Crystal, Space group, Case, Method, Theoretical band gap [eV]
SnGaCu6, No. 187, -, r²SCAN-L, 0.00
Cs3Cl2Br (10-10), No. 164, slab thickness = 8.6 Å, r2SCAN, 4.16